Calculated properties

compound  system  method  remark  B-F distance [Å]  B-O distance [Å]  F-B-O angle [degrees]
gaseous BF(OH2)  name: aquafluoroboron  ωB97X-D3(BJ)  the neutral has a lower form  1.269  2.857  94